1. tetragonal CmSe₂ [P4/nmm, #129], Br at the Se position (8-fold site), 1 in 16: HISS largest on-site spin moment 6.856 μB